| compound | system | functional | remark | ¹⁷O C_Q [MHz] | η (EFG) |
|---|---|---|---|---|---|
| a-InGaZnO4 (low density, 4.75 g/cc) | O atom (bonded to 1 In, 1 Ga and 2 Zn; 3.31 Å from the defect) at interstitial H (charge -1; as H on metal; nearest metals Ga at 1.7 Å, In at 2.0 Å, In at 2.4 Å, In at 3.2 Å and Ga at 3.4 Å) | r²SCAN | such values missed their lab check; a learned potential made the glass; usually not the lowest form at this charge | -2.31 | 0.83 |